- rhombohedral SnV6O12 (R-3): r2SCAN E_f -2.48 eV atom⁻¹
- orthorhombic Ba2LaCu2CoO7 (Pmmm): r2SCAN E_f -2.12 eV atom⁻¹
- half-Heusler TiRhSb (F-43m), spin-restricted: r2SCAN+rVV10 E_f -0.94 eV atom⁻¹
- monoclinic Ba2Mg2(PO4)2(SeO3) (P21/c): r2SCAN E_f -2.70 eV atom⁻¹